Simulation summary

Formula & Case & Method & Remark & Result \\
\hline
the reaction SiHCl3* → SiHCl2* + Cl* on Si-terminated MnP-type RhSi(011) (axes b < a < c) precovered with 3.8 CH2CHCH2 per nm² & 1.58 nm² cell & r²SCAN+rVV10//rev-vdW-DF2 & the same calculation in rev-vdW-DF2 missed its lab check on clean surfaces' barriers; the layer has a lower arrangement that the search missed; the layer rearranges into a higher form than its reference, and a lower one may exist; the saddle is mainly another motion than the bond's breaking; further bonds break past the saddle & E$_{TS}$ − E$_{IS}$, with the adsorbed reactant as initial state 0.56 eV \\
reaction Mo(N(CH3)2)4* → Mo(N(CH3)2)3* + N(CH3)2* on Si-terminated tetragonal MoSi2(112) precovered with 3.6 N(CH3)2 per nm² & cell cross-section 1.65 nm^2 & r²SCAN+rVV10//rev-vdW-DF2 & the same calculation in rev-vdW-DF2 missed its lab check on clean surfaces' barriers & E$_{TS}$ − E$_{IS}$, with the adsorbed reactant as initial state 1.11 eV; transition-state energy referenced to the vapor-phase reactant 0.30 eV \\
reaction SiH3N(CH3)2* → N(CH3)2* + SiH3* on Ni-terminated δ-Ni2Si(100) (axes b < a < c) precovered with 5.7 CO per nm² & cell cross-section 1.05 nm^2 & optB88-vdW//rev-vdW-DF2 & the same calculation in rev-vdW-DF2 missed its lab check on clean surfaces' barriers; the layer rearranges into a higher form than its reference, and a lower one may exist; an adsorbed state may be short-lived; it may split as it lands; only an estimate, as no saddle converged & E$_{TS}$ − E$_{IS}$, with the adsorbed reactant as initial state 0.86 eV \\
reaction Rh(EtCp)(chd)* → Rh(cyclo[C(CHCH3)CHCHCHCH])(chd)* + H* on Rh(211) & chd: 1,3-cyclohexadiene & r²SCAN+rVV10//rev-vdW-DF2 & the same calculation in rev-vdW-DF2 missed its lab check; an adsorbate's ring lies on the surface, and has nearly left its metal; the slab's lower magnetic state isn't used & E$_{TS}$ − E$_{IS}$, with the adsorbed reactant as initial state 0.72 eV \\
reaction Ir(EtCp)(cod)* → Ir(cod)* + (EtCp)* on Ir(211) precovered with 5.5 H per nm² & 1.82 nm² cell, cod: 1,5-cyclooctadiene & RPBE//rev-vdW-DF2 & an adsorbate's ring lies on the surface, and has nearly left its metal; the barrier may be far too high, as the path may not begin at the reactant's lowest pose; DFT didn't follow the whole path; the reactant is unbound in this method, so this means little & E$_{TS}$ − E$_{IS}$, with the adsorbed reactant as initial state 0.58 eV \\
the reaction Al(CH3CH(CH2)CH3)2(CH2CHCH2)* → Al(CH3CH(CH2)CH3)2* + CH2CHCH2* on Al-terminated NiAl(100) & - & rev-vdW-DF2 & this method missed its lab check & E$_{TS}$ − E$_{IS}$, with the adsorbed reactant as initial state 0.26 eV; transition-state energy referenced to the vapor-phase reactant -2.79 eV \\
reaction cyclo[CH$_{2}$CH$_{2}$CH$_{2}$CH$_{2}$CH$_{2}$]* → cyclo[CH$_{2}$CH$_{2}$CH$_{2}$CH$_{2}$CH]* + H* on Al-terminated Ni$_{2}$Al$_{3}$(10$\bar{1}$1) & - & optB88-vdW//rev-vdW-DF2 & the same calculation in rev-vdW-DF2 missed its lab check & E$_{TS}$ − E$_{IS}$, with the adsorbed reactant as initial state 1.02 eV; transition-state energy referenced to the vapor-phase reactant 0.52 eV \\
the reaction Pt(CH3)2(CO)2* → Pt(CH3)(CO)2* + CH3* on Si-terminated PtSi(011) (axes b < a < c) precovered with 3.8 N(CH3)2 per nm² & 1.58 nm² cell & optB88-vdW//rev-vdW-DF2 & the same calculation in rev-vdW-DF2 missed its lab check on clean surfaces' barriers & E$_{TS}$ − E$_{IS}$, with the adsorbed reactant as initial state 0.51 eV; transition-state energy referenced to the vapor-phase reactant -0.36 eV; ΔΔE_TS (covered − clean, each vs. gas phase) 0.72 eV \\
the reaction (CH3)3CNH2* → (CH3)3CNH* + H* on Mo(110) precovered with 1.7 C6H6 per nm² & 1.75 nm² cell & r²SCAN+rVV10//rev-vdW-DF2 & the same calculation in rev-vdW-DF2 missed its lab check on clean surfaces' barriers & E$_{TS}$ − E$_{IS}$, with the adsorbed reactant as initial state 0.70 eV \\
the reaction Rh(CH2CHCH2)(CO)2* → Rh(CH2CHCH)(CO)2* + H* on Al/Rh-terminated RhAl(110) precovered with 2.0 CH2CHCH2 per nm² & 1.01 nm² cell & RPBE//rev-vdW-DF2 & - & E$_{TS}$ − E$_{IS}$, with the adsorbed reactant as initial state 1.05 eV; transition-state energy referenced to the vapor-phase reactant 0.34 eV; ΔΔE_TS (covered − clean, each vs. gas phase) 0.46 eV \\
reaction Cu(P(CH3)3)(acac)* → Cu(CH3C(O)CHC(CH2)O)(P(CH3)3)* + H* on Cu(111) & acac: acetylacetonate & rev-vdW-DF2 & this method missed its lab check & E$_{TS}$ − E$_{IS}$, with the adsorbed reactant as initial state 1.07 eV; transition-state energy referenced to the vapor-phase reactant -0.73 eV \\
reaction Ni(dmap)2* → Ni(CH3N(CH3)CHCH(CH3)O)(dmap)* + H* on Ni/Si-terminated NiSi(111) precovered with 3.9 CH3 per nm² & 1.54 nm² cell, dmap: 1-dimethylamino-2-propoxide & rev-vdW-DF2 & this method missed its lab check on clean surfaces' barriers; a bond is so stretched that an adsorbate may be little more than its pieces; the layer rearranges into a higher form than its reference, and a lower one may exist & E$_{TS}$ − E$_{IS}$, with the adsorbed reactant as initial state 2.12 eV \\
reaction Ru(acac)(CO)2* → Ru(CO)2* + acac* on Al/Ru-terminated RuAl(110) & acac: acetylacetonate & r²SCAN+rVV10//rev-vdW-DF2 & the same calculation in rev-vdW-DF2 missed its lab check; DFT didn't follow the whole path; the slab's lower magnetic state isn't used & E$_{TS}$ − E$_{IS}$, with the adsorbed reactant as initial state 0.80 eV \\
elementary step CH$_{3}$NH* → CH$_{2}$NH* + H* on the Al/Cu-terminated θ-CuAl$_{2}$(101) surface & - & RPBE//rev-vdW-DF2 & - & E$_{TS}$ − E$_{IS}$, with the adsorbed reactant as initial state 1.46 eV \\
dissociation of adsorbed SiF$_{2}$(CH$_{3}$)$_{2}$ into adsorbed SiF(CH$_{3}$)$_{2}$ and F on Pt(111) & - & r²SCAN+rVV10//rev-vdW-DF2 & the same calculation in rev-vdW-DF2 missed its lab check & E$_{TS}$ − E$_{IS}$, with the adsorbed reactant as initial state 1.17 eV; transition-state energy referenced to the vapor-phase reactant 0.63 eV \\
cleavage of RuCl2(CO)3* into RuCl(CO)3* and Cl* on CsCl-structured RuSi(110) with Ru/Si termination and 5.1 preadsorbed Cl per nm² & slab cell with a surface area of 0.97 nm² & rev-vdW-DF2 & this method missed its lab check on clean surfaces' barriers; the surface itself rearranges; an adsorbed state may be short-lived; the layer rearranges into a higher form than its reference, and a lower one may exist & E$_{TS}$ − E$_{IS}$, with the adsorbed reactant as initial state 0.27 eV \\
reaction HCl* → Cl* + H* on Al-terminated Al$_{3}$Ta(110) precovered with 8.6 Cl per nm² & cell cross-section 1.4 nm^2 & optB88-vdW//rev-vdW-DF2 & the same calculation in rev-vdW-DF2 missed its lab check on clean surfaces' barriers; the surface itself rearranges; the layer has a lower arrangement that the search missed; may include a further rebuilding of the surface & E$_{TS}$ − E$_{IS}$, with the adsorbed reactant as initial state 0.81 eV \\
reaction Ru(CH2CHCHCH2)(PhEt)* → Ru(CH2CHCHCH)(PhEt)* + H* on Ru(0001) precovered with 10.1 H per nm² & 1.59 nm² cell, PhEt: ethylbenzene & rev-vdW-DF2 & this method missed its lab check on clean surfaces' barriers; an adsorbate's ring lies on the surface, and has nearly left its metal; the search may have missed a lower arrangement of the layer & E$_{TS}$ − E$_{IS}$, with the adsorbed reactant as initial state 0.63 eV \\
reaction Zr(CH3C(CH2)CH3)CpCl2* → ZrCpCl2* + CH3C(CH2)CH3* on Al-terminated D023-ZrAl3(110) & - & RPBE//rev-vdW-DF2 & a bond is so stretched that an adsorbate may be little more than its pieces & E$_{TS}$ − E$_{IS}$, with the adsorbed reactant as initial state 0.14 eV \\
Co(CO)$_{3}$(NO)(a) → Co(CO)$_{2}$(NO)(a) + CO(a) on Si-terminated CoSi$_{2}$(111) with 5.4 adsorbed CH$_{3}$ per nm² & cell cross-section 1.12 nm^2 & rev-vdW-DF2 & this method missed its lab check on clean surfaces' barriers; the surface itself rearranges & E$_{TS}$ − E$_{IS}$, with the adsorbed reactant as initial state 0.75 eV \\
Si$_{2}$Cl$_{6}$* dissociation to 2 SiCl$_{3}$* on NiSi$_{2}$(111) (Si-terminated) with a preadsorbed CH$_{2}$CHCH$_{2}$ coverage of 5.2 nm⁻² & cell cross-section 1.15 nm^2 & r²SCAN+rVV10//rev-vdW-DF2 & the same calculation in rev-vdW-DF2 missed its lab check on clean surfaces' barriers; the surface itself rearranges; the layer has a lower arrangement that the search missed; the barrier may be too high, as the path starts above the reactants' lowest state; the layer rearranges into a higher form than its reference, and a lower one may exist; the search may have missed a lower arrangement of the layer; the barrier may be too low, as DFT didn't follow the whole path & E$_{TS}$ − E$_{IS}$, with the adsorbed reactant as initial state 6.64 eV \\
the reaction Si3H8* → SiH3SiHSiH3* + H* on Si-terminated TaSi2(10-12) precovered with 11.8 Si per nm² & 1.53 nm² cell & RPBE//rev-vdW-DF2 & the reactant is unbound in this method, so this means little & E$_{TS}$ − E$_{IS}$, with the adsorbed reactant as initial state 0.56 eV \\
reaction Sc(Me-amd)Cp2* → Sc(CH3NC(CH3)NCH2)Cp2* + H* on Al/Sc-terminated Al3Sc(111) precovered with 15.3 Al per nm² & 2.03 nm² cell, Me-amd: N,N'-dimethylacetamidinate & optB88-vdW//rev-vdW-DF2 & the same calculation in rev-vdW-DF2 missed its lab check on clean surfaces' barriers; the surface itself rearranges; the layer rearranges into a higher form than its reference, and a lower one may exist; only an estimate, as no saddle converged & E$_{TS}$ − E$_{IS}$, with the adsorbed reactant as initial state 1.53 eV; transition-state energy referenced to the vapor-phase reactant 0.32 eV \\